Calculated properties

rev-vdW-DF2 predicts that the elementary step CH3CH2CH2CH* + * → CH3CH2CH2C* + H* on Al3Ti(110) with Al termination (remark: not checked against measurements) has a reaction energy at infinite separation of the adsorbed species of 0.19 eV.
rev-vdW-DF2 predicts that the elementary step SiHCH2CHCH2* + * → SiCH2CHCH2* + H* on NiSi2(111) with Si termination (remark: not checked against measurements) has a reaction energy at infinite separation of the adsorbed species of 0.15 eV.
rev-vdW-DF2 gives the surface step ScHBr2* + H* → ScBr2* + H2* on the Al/Sc-terminated (111) face of Al3Sc (remark: this method puts whole depositions too far uphill) a reaction energy at infinite separation of the adsorbed species of 0.50 eV.
optB88-vdW//r²SCAN+rVV10 predicts that the reaction MoO2Cl2 → MoO2Cl* + Cl* at a full inhibitor layer of (dimethylamino)trimethylsilane (bound by SiMe3(NMe2) → SiC5H14N* + ½ H2; 2.0 per nm²), less one molecule per cell, on clean Co(0001) surface (in-plane cell area 1.47 nm²) (remark: not checked against measurements) has a reaction energy to the adsorbed products, relative to the separated reactants of -3.08 eV.